First-principles data

Compound; Symmetry; Case; Functional; Remark; Result
La3Sb2Te; P-3m1; -; DFT-HSE06; -; E_form -1.66 eV atom⁻¹
PbFe5; P-3m1; cell parameters taken from Fe5Ge; DFT-PBEsol; -; theoretical bandgap energy 0.00 eV
ZrCuGe; I4/mmm; -; DFT-PBEsol; -; E_form -0.66 eV atom⁻¹
AlAg2BaTe4; I-42m; cell parameters taken from BaAg2AlSe4; HISS; -; theoretical bandgap energy 0.00 eV
In3AuPt2La3; P-62m; -; DFT-PBEsol; -; K0 93 GPa
HfAg2BaSe4; I222; -; PET-OMAD-S (machine-learned potential); -; E_form -0.97 eV atom⁻¹
ordered LaAs0.8Sb0.2; I4/mmm; -0.75% equibiaxial strain in (001); SG4; -; "density of states within about 0.2 eV of the Fermi energy 0.113 states/eV per atom; total energy per atom referenced to zero strain 2.015 meV/atom; ⟨σ∥⟩ (tension positive) -1.419 GPa"
ordered In0.25Ga0.25Al0.5N; C2/m; -; vdW-DF; doubtful: it includes the strain energy of another functional's geometry; E_form -0.52 eV atom⁻¹
SnIn4Ni3; P4mm; uniaxial [110] strain of +1.5%; DFT-PBEsol; -; "total energy per atom referenced to zero strain 1.097 meV/atom; uniaxial stress (tension positive) 1.433 GPa"
Ni4Ti3Ge2Si2; Immm; +1% equibiaxial strain in (001); SevenNet-0 (machine-learned potential); -; "total energy per atom referenced to zero strain 2.213 meV/atom; ⟨σ∥⟩ (tension positive) 2.665 GPa"
Ni5MgBaP2; P4/mmm; -; DFT-r2SCAN; -; density of states within about 0.2 eV of the Fermi energy 0.627 states/eV per atom
Al2Ge2O7; C2/c; -; DFT-r2SCAN; -; me* 0.40 m_0
KSbCl4; C2/m; -; PBEsol+D3; doubtful: it relaxed to a cell whose proportions differ from the given one's by over 8%; average volume per atom 27.4 Å³ per atom
IrBaK2O5; Immm; +1% equibiaxial strain in (001); DFT-PBEsol; -; theoretical bandgap energy 0.00 eV
D022 InPd3; -; -; DFT-HSE06; -; "density of states within about 0.2 eV of the Fermi energy 0.272 states/eV per atom; ⟨vF⟩ 9.492 10⁵ m/s; Voigt–Reuss–Hill shear modulus 46.47 GPa; Young's modulus (Voigt–Reuss–Hill average) 126.6 GPa; stiffness matrix element C11 203.5 GPa; stiffness matrix element C12 108.8 GPa"
HgCd6S3Te4; R3m; -; DFT-r2SCAN; -; E_form -0.56 eV atom⁻¹
Al2AuCuS4; I-4; under 2 GPa pressure; DFT-r2SCAN; -; me* 0.23 m_0
Cs2CAs2; I4/mmm; -; WC; -; direction-averaged hole mass mh (harmonic mean) 1.092 m_0
Hf4CO2N; P4/mmm; -; mTASK; -; density of states within about 0.4 eV of the Fermi energy 0.314 states/eV per atom
ZrPb2O2Se2; I4/mmm; uniaxial [110] strain of +2%; SOGGA; -; "direction-averaged hole mass mh (harmonic mean) 0.264 m_0; total energy per atom referenced to zero strain 4.878 meV/atom; uniaxial stress (tension positive) 4.019 GPa"
Pb2Sc2O5; P4/mmm; on the lattice of Ba2Sc2O5; DFT-HSE06; -; theoretical bandgap energy 1.83 eV
Np; P4/nmm; +3.6% biaxial strain parallel to (001), zero out-of-plane strain; DFT-PBEsol; -; softest optical mode frequency at q = 0 (negative if unstable) 59.65 cm⁻¹
ordered GaP0.4As0.4Sb0.2; C2; -; TASK; -; direction-averaged hole mass mh (harmonic mean) 0.210 m_0
Au4B; R-3m; -2.4% biaxial strain in the (0001) plane, other dimensions held; MS-B86bl; -; theoretical bandgap energy 0.00 eV